At the r2SCAN molecular dynamics level, the recoil ejection of Ru from the surface of Ru(0001), with a quarter layer of O in hcp hollows (2×2) (surface-normal outward recoil, Er = 9.66 eV, Ru with 10 Ru-Ru / 1 Ru-O bonds to the surface, 1.14 Å below the topmost atom, lateral cell 1.01 nm², 0 K, one trajectory) shows a greatest force pulling the Ru back of 4.01 eV/Å, a rise of the Ru at the greatest force of 0.49 Å, an angle of its flight from the normal (as the Ru comes clear) of 14 degrees, a kinetic energy of its lateral motion (as the Ru comes clear) of 0.04 eV, a kinetic energy of the slab (as the Ru comes clear) of 0.51 eV and a largest displacement in the slab (as the Ru comes clear) of 0.23 Å.